Computed values

Within r2SCAN+rVV10, P42/nmc tetragonal ZrO2, Ca on 3.12% of cation sites, compensating O vacancies on 1.56% of O sites (-1% biaxial strain relative to the polar phase's (111) plane, lowest-energy orientation for this phase, one Zr31CaO63 SQS cell) (remark: this method missed its lab check) is found to have a mean static dielectric constant at fixed strain of 47.1, a static ε^S_33 in the film frame, fourfold axis at ~55° to the film normal of 57.6, a smallest principal static relative permittivity, strain-clamped of 19.8, a middle principal static relative permittivity at fixed strain of 46.4 and a largest principal static dielectric constant at fixed strain of 75.1.
tetragonal (P42/nmc) ZrO2 with Sc on 6.25% of the cation sites and compensating vacancies on 1.56% of the O sites (clamped to the polar phase's (001) plane at +1% biaxial strain, in its own lowest orientation, one quasi-random Zr30Sc2O63 cell) was studied in PBEsol (remark: the same calculation in r2SCAN+rVV10 missed its lab check; functionals disagree widely), where its mean static dielectric constant at fixed strain equals 101.8, its static κ normal to the film at fixed strain, in-plane fourfold axis equals 116.9, its smallest principal static relative permittivity, strain-clamped equals 20.0, its middle principal static relative permittivity at fixed strain equals 92.7 and its largest principal static dielectric constant at fixed strain equals 192.6.
Be-doped monoclinic HfO2 (P21/c) with Be on 3.12% of cation sites and charge-compensating vacancies on 1.56% of O sites (+2% biaxial strain relative to the polar phase's (111) plane, lowest-energy orientation for this phase, one Hf31BeO63 SQS cell) was studied in r2SCAN (remark: not checked against measurements), where its mean static dielectric constant at fixed strain equals 18.8, its static relative permittivity perpendicular to the film plane, strain held fixed, long axis inclined about 55° and twofold axis about 55° to the normal, the normal within the obtuse monoclinic angle equals 19.0, its mean electronic dielectric constant equals 4.61, its smallest principal static relative permittivity, strain-clamped equals 16.7, its middle principal static relative permittivity at fixed strain equals 19.3 and its largest principal static dielectric constant at fixed strain equals 20.5.
HfO2:(Y,Ta) in the polar Pca2₁ phase, on 6.25% and 6.25% of cation sites respectively ((001) film, in-plane biaxial strain -2%, a single quasi-random Hf28Y2Ta2O64 configuration) was studied in PBEsol (remark: not checked against measurements), where its mean static dielectric constant at fixed strain equals 21.4, its static dielectric constant normal to the film at fixed strain equals 22.0, its mean electronic dielectric constant equals 5.18, its κ along the long axis a (static, fixed strain) equals 19.1, its constant-strain static dielectric constant, b-axis component equals 23.0 and its polar-axis (c) static dielectric constant, strain-clamped equals 22.0.
tetragonal (P42/nmc) Hf0.5Zr0.5O2 with Y on 3.12% of the cation sites, Gd on 3.12% of the cation sites and compensating vacancies on 1.56% of the O sites (stress-free, one quasi-random Hf15Zr15YGdO63 cell) was studied in r2SCAN+rVV10 (remark: this method missed its lab check), where its mean static dielectric constant at fixed strain equals 47.1, its smallest principal static relative permittivity, strain-clamped equals 20.7, its middle principal static relative permittivity at fixed strain equals 55.1 and its largest principal static dielectric constant at fixed strain equals 65.4.
Within LDA, Pca21-phase ZrO2 with Mo on 6.25% and vacancies on 3.12% of the cation sites, the vacancies compensating the dopant charge (σ = 0, single SQS configuration, Zr29Mo2O64) is found to have a mean static dielectric constant at fixed strain of 25.5, a κ along the long axis a (static, fixed strain) of 23.2, a constant-strain static dielectric constant, b-axis component of 26.8 and a polar-axis (c) static dielectric constant, strain-clamped of 26.6.
Within LDA, a rutile TiO2 supercell (8 formula units) with 1 Al substituting for Ti and 1 F for O ((001) film, biaxial strain η = -2%, minimum-energy configuration among those sampled, Cm space group, ideal rutile coordinates with a ≤ b, single domain, strain-clamped, at 0 K) (remark: the same calculation in r2SCAN+rVV10 missed its lab check; undoped rutile TiO2 comes out much too soft) is found to have an average total (electronic + ionic) dielectric constant of 84.6, a total (electronic + ionic) out-of-plane dielectric constant of 94.7, a static k-value in the a direction of 79.6, a static relative permittivity along the b axis of 79.6 and a static dielectric tensor component ε_cc of 94.7.
anatase-type TiO2 doped with 1 Ti-site B and 1 O-site F per 8 formula units (lowest-energy config. found, stress = 0, SG P1, ideal anatase axes, a ≤ b, single domain, const. strain, T = 0 K) was studied in r2SCAN+rVV10 with PBEsol's Born charges and ε∞ (remark: this method missed its lab check; the cell is polar, so this may be a frozen ferroelectric's response), where its average total (electronic + ionic) dielectric constant equals 35.9, its static k-value in the a direction equals 47.4, its static relative permittivity along the b axis equals 35.6 and its static dielectric tensor component ε_cc equals 24.8.
Within HSE06, m-phase (P21/c) HfO2 containing 6.25 at.% Al on a cation basis and compensating V_O on 1.56% of the O sites, with Al successively filling adjacent cation planes parallel to (001) of the polar phase (no applied stress or strain, modeled with a Hf30Al2O63 cell) is found to have a mean static dielectric constant at fixed strain of 16.9, a smallest principal static relative permittivity, strain-clamped of 14.6, a middle principal static relative permittivity at fixed strain of 17.1 and a largest principal static dielectric constant at fixed strain of 18.8.
Within LDA, ZrO2:(Sc,Nb) in the polar Pca2₁ phase, on 3.12% and 3.12% of cation sites respectively (σ = 0, single SQS configuration, Zr30ScNbO64) is found to have a mean static dielectric constant at fixed strain of 24.9, a κ along the long axis a (static, fixed strain) of 21.6, a constant-strain static dielectric constant, b-axis component of 27.2 and a polar-axis (c) static dielectric constant, strain-clamped of 25.9.
oxygen-deficient ferroelectric o-phase Hf0.75Zr0.25O2 (Pca2_1), uncompensated, O-site vacancy fraction 6.25% (σ = 0, single SQS configuration, Hf24Zr8O60) was studied in r2SCAN (remark: not checked against measurements), where its mean static dielectric constant at fixed strain equals 23.5, its mean electronic dielectric constant equals 5.78, its κ along the long axis a (static, fixed strain) equals 20.6, its constant-strain static dielectric constant, b-axis component equals 25.5 and its polar-axis (c) static dielectric constant, strain-clamped equals 24.5.
Within PBEsol, monoclinic (P21/c) ZrO2 with Al on 12.5% of the cation sites and compensating vacancies on 3.12% of the O sites, with the dopants filling adjacent cation planes in turn, normal to the polar phase's a axis (no applied stress or strain, modeled with a Zr28Al4O62 cell) is found to have a mean static dielectric constant at fixed strain of 19.8, a smallest principal static relative permittivity, strain-clamped of 16.4, a middle principal static relative permittivity at fixed strain of 20.7 and a largest principal static dielectric constant at fixed strain of 22.3.
Within r2SCAN, tetragonal P42/nmc HfO2 with La and Ta substituting 6.25% and 6.25% of the cations, respectively (σ = 0, single SQS configuration, Hf28La2Ta2O64) (remark: the same calculation in r2SCAN+rVV10 missed its lab check; the tetragonal cell is distorted, and is tetragonal only on average) is found to have a mean static dielectric constant at fixed strain of 34.0, a smallest principal static relative permittivity, strain-clamped of 20.7, a middle principal static relative permittivity at fixed strain of 39.3 and a largest principal static dielectric constant at fixed strain of 41.9.
Within r2SCAN+rVV10, polar orthorhombic (Pca21) ZrO2 with Ce on 6.25% of the cation sites ((001) film, in-plane biaxial strain -2%, a single quasi-random Zr30Ce2O64 configuration) (remark: not checked against measurements) is found to have a mean static dielectric constant at fixed strain of 24.7, a static dielectric constant normal to the film at fixed strain of 28.0, a mean electronic dielectric constant of 5.19, a κ along the long axis a (static, fixed strain) of 21.0, a constant-strain static dielectric constant, b-axis component of 25.3 and a polar-axis (c) static dielectric constant, strain-clamped of 28.0.
Within r2SCAN+rVV10, ZrO2 in space group Pca2₁ (No. 29) (+3% biaxial strain in the (001) plane of the film) (remark: not checked against measurements) is found to have a mean static dielectric constant at fixed strain of 29.1, a static dielectric constant normal to the film at fixed strain of 30.0, a mean electronic dielectric constant of 5.04, a κ along the long axis a (static, fixed strain) of 22.4, a constant-strain static dielectric constant, b-axis component of 34.8 and a polar-axis (c) static dielectric constant, strain-clamped of 30.0.
Within r2SCAN, polar orthorhombic (Pca21) ZrO2 with Ce on 12.5% of the cation sites ((001) film at +2% biaxial strain, one quasi-random Zr28Ce4O64 cell) (remark: not checked against measurements) is found to have a mean static dielectric constant at fixed strain of 32.0, a static dielectric constant normal to the film at fixed strain of 35.2, a mean electronic dielectric constant of 5.28, a κ along the long axis a (static, fixed strain) of 24.6, a constant-strain static dielectric constant, b-axis component of 36.1 and a polar-axis (c) static dielectric constant, strain-clamped of 35.2.
Within r2SCAN, oxygen-deficient ferroelectric o-phase Hf0.5Zr0.5O2 (Pca2_1), uncompensated, O-site vacancy fraction 3.12% ((111) film, in-plane biaxial strain +2%, a single quasi-random Hf16Zr16O62 configuration) (remark: not checked against measurements) is found to have a mean static dielectric constant at fixed strain of 26.2, a static dielectric constant normal to the film at fixed strain of 24.5, a mean electronic dielectric constant of 5.26, a κ along the long axis a (static, fixed strain) of 22.1, a constant-strain static dielectric constant, b-axis component of 28.4 and a polar-axis (c) static dielectric constant, strain-clamped of 28.0.
Within HSE06, Pca2₁ HfO2 with 6.25% Sm on cation sites, compensated by vacancies on 1.56% of O sites (σ = 0, single SQS configuration, Hf30Sm2O63) is found to have a mean static dielectric constant at fixed strain of 21.3, a κ along the long axis a (static, fixed strain) of 18.8, a constant-strain static dielectric constant, b-axis component of 22.5 and a polar-axis (c) static dielectric constant, strain-clamped of 22.7.
rutile TiO2 with 1 Mg for Ti and 1 O vacancy in 8 formula units (lowest arrangement found, (101) film clamped to the lattice of SnO2, space group P1, the ideal rutile cell's axes, single domain at 0 K and fixed strain) was studied in PBEsol (remark: the same calculation in r2SCAN+rVV10 missed its lab check; for one orientation of the dopants; the cell is polar, so this may be a frozen ferroelectric's response; undoped rutile TiO2 comes out much too soft), where its average total (electronic + ionic) dielectric constant equals 85.9, its total (electronic + ionic) out-of-plane dielectric constant equals 102, its static k-value in the a direction equals 55.0, its static relative permittivity along the b axis equals 41.9 and its static dielectric tensor component ε_cc equals 161.
Within r2SCAN+rVV10, monoclinic (P21/c) HfO2 with Er on 6.25% of the cation sites and compensating vacancies on 1.56% of the O sites (clamped to the polar phase's (001) plane at -2% biaxial strain, in its own lowest orientation, one quasi-random Hf30Er2O63 cell) (remark: not checked against measurements) is found to have a mean static dielectric constant at fixed strain of 16.2, a static permittivity normal to the film at fixed strain, with its long axis along the film's normal and its twofold axis in the film's plane of 14.3, a mean electronic dielectric constant of 4.55, a smallest principal static relative permittivity, strain-clamped of 14.0, a middle principal static relative permittivity at fixed strain of 17.0 and a largest principal static dielectric constant at fixed strain of 17.7.
tetragonal P42/nmc Hf0.5Zr0.5O2 with Gd and Ta substituting 12.5% and 12.5% of the cations, respectively (σ = 0, single SQS configuration, Hf12Zr12Gd4Ta4O64) was studied in r2SCAN+rVV10 (remark: this method missed its lab check; the tetragonal cell is distorted, and is tetragonal only on average), where its mean static dielectric constant at fixed strain equals 38.5, its smallest principal static relative permittivity, strain-clamped equals 23.5, its middle principal static relative permittivity at fixed strain equals 43.6 and its largest principal static dielectric constant at fixed strain equals 48.5.
perovskite SrTiO3 with 1 C for Ti in 8 formula units (stress-free, space group P1, pseudocubic axes a ≤ b ≤ c, single domain at 0 K and fixed strain) was studied in r2SCAN+rVV10 with PBEsol's Born charges and ε∞ (remark: this method missed its lab check; the cell is polar, so this may be a frozen ferroelectric's response; omits the quantum motion that keeps real SrTiO3 non-polar), where its average total (electronic + ionic) dielectric constant equals 102, its static k-value in the a direction equals 90.6, its static relative permittivity along the b axis equals 114 and its static dielectric tensor component ε_cc equals 101.
Tm-doped monoclinic Hf0.5Zr0.5O2 (P21/c) with Tm on 18.8% of cation sites and charge-compensating vacancies on 4.69% of O sites (σ = 0, single SQS configuration, Hf13Zr13Tm6O61) was studied in r2SCAN, where its mean static dielectric constant at fixed strain equals 17.7, its smallest principal static relative permittivity, strain-clamped equals 15.7, its middle principal static relative permittivity at fixed strain equals 18.3 and its largest principal static dielectric constant at fixed strain equals 19.3.
P42/nmc tetragonal HfO2, Sc on 12.5% of cation sites, compensating O vacancies on 3.12% of O sites (-2% biaxial strain relative to the polar phase's (001) plane, lowest-energy orientation for this phase, one Hf28Sc4O62 SQS cell) was studied in LDA (remark: the same calculation in r2SCAN+rVV10 missed its lab check), where its mean static dielectric constant at fixed strain equals 30.8, its total (electronic + ionic) out-of-plane dielectric constant at fixed strain, with the fourfold axis normal to the film equals 21.5, its smallest principal static relative permittivity, strain-clamped equals 21.5, its middle principal static relative permittivity at fixed strain equals 32.7 and its largest principal static dielectric constant at fixed strain equals 38.1.
rutile TiO2 with 1 Al for Ti and 1 interstitial H in 8 formula units (lowest arrangement found, (110) film clamped to the lattice of RuO2, space group P1, the ideal rutile cell's axes a ≤ b, single domain at 0 K and fixed strain) was studied in r2SCAN+rVV10 with PBEsol's Born charges and ε∞ (remark: this method missed its lab check; a very soft mode makes the permittivity uncertain normal to the film; the cell is polar, so this may be a frozen ferroelectric's response; undoped rutile TiO2 comes out much too soft), where its average total (electronic + ionic) dielectric constant equals 149, its total (electronic + ionic) out-of-plane dielectric constant equals 213, its static k-value in the a direction equals 128, its static relative permittivity along the b axis equals 150 and its static dielectric tensor component ε_cc equals 169.
monoclinic (P21/c) HfO2 with Si on 6.25% of the cation sites (stress-free, one quasi-random Hf30Si2O64 cell) was studied in r2SCAN, where its mean static dielectric constant at fixed strain equals 17.3, its smallest principal static relative permittivity, strain-clamped equals 14.7, its middle principal static relative permittivity at fixed strain equals 17.5 and its largest principal static dielectric constant at fixed strain equals 19.6.
rutile TiO2 with 1 Ti replaced by Zr in a supercell of 8 formula units ((110) film at -2% biaxial strain, space group Imm2, the ideal rutile cell's axes a ≤ b, single domain at 0 K and fixed strain) was studied in r2SCAN+rVV10 with PBEsol's Born charges and ε∞ (remark: this method missed its lab check; for one orientation of the dopants; undoped rutile TiO2 comes out much too soft), where its average total (electronic + ionic) dielectric constant equals 111, its total (electronic + ionic) out-of-plane dielectric constant equals 146, its static k-value in the a direction equals 115, its static relative permittivity along the b axis equals 115 and its static dielectric tensor component ε_cc equals 102.
Within r2SCAN, tetragonal (P42/nmc) Hf0.5Zr0.5O2 with Y on 12.5% of the cation sites and compensating vacancies on 3.12% of the O sites (clamped to the polar phase's (111) plane at -2% biaxial strain, in its own lowest orientation, one quasi-random Hf14Zr14Y4O62 cell) (remark: the same calculation in r2SCAN+rVV10 missed its lab check; the tetragonal cell is distorted, and is tetragonal only on average; linear only in small fields; functionals disagree widely) is found to have a mean static dielectric constant at fixed strain of 88.0, a static ε^S_33 in the film frame, fourfold axis at ~55° to the film normal of 204.5, a smallest principal static relative permittivity, strain-clamped of 23.4, a middle principal static relative permittivity at fixed strain of 31.9 and a largest principal static dielectric constant at fixed strain of 208.8.
perovskite (SrTiO3)_4 containing 1 substitutional Hf at Ti positions (single-domain (001) film strained to match LaNiO3, space group P4, pseudocubic frame with a ≤ b, at 0 K and constant strain) was studied in PBEsol (remark: the same calculation in r2SCAN+rVV10 missed its lab check; for one orientation of the dopants; the cell is polar, so this may be a frozen ferroelectric's response; omits the quantum motion that keeps real SrTiO3 non-polar), where its average total (electronic + ionic) dielectric constant equals 52.9, its total (electronic + ionic) out-of-plane dielectric constant equals 42.1, its static k-value in the a direction equals 58.3, its static relative permittivity along the b axis equals 58.3 and its static dielectric tensor component ε_cc equals 42.1.
Within r2SCAN, tetragonal (P42/nmc) ZrO2 with Sn on 3.12% of the cation sites and uncompensated vacancies on 3.12% of the O sites (stress-free, one quasi-random Zr31SnO62 cell) (remark: the same calculation in r2SCAN+rVV10 missed its lab check) is found to have a mean static dielectric constant at fixed strain of 50.5, a smallest principal static relative permittivity, strain-clamped of 19.6, a middle principal static relative permittivity at fixed strain of 61.3 and a largest principal static dielectric constant at fixed strain of 70.7.
(Ge, Ti) co-doped monoclinic Hf0.5Zr0.5O2 (P21/c) with 6.25% Ge and 6.25% Ti on the cation sites (σ = 0, single SQS configuration, Hf14Zr14Ge2Ti2O64) was studied in PBEsol, where its mean static dielectric constant at fixed strain equals 21.8, its smallest principal static relative permittivity, strain-clamped equals 17.8, its middle principal static relative permittivity at fixed strain equals 22.3 and its largest principal static dielectric constant at fixed strain equals 25.2.
Within r2SCAN, Yb-doped monoclinic Hf0.5Zr0.5O2 (P21/c) with Yb on 18.8% of cation sites and charge-compensating vacancies on 4.69% of O sites (σ = 0, single SQS configuration, Hf13Zr13Yb6O61) is found to have a mean static dielectric constant at fixed strain of 18.1, a smallest principal static relative permittivity, strain-clamped of 16.0, a middle principal static relative permittivity at fixed strain of 18.3 and a largest principal static dielectric constant at fixed strain of 19.9.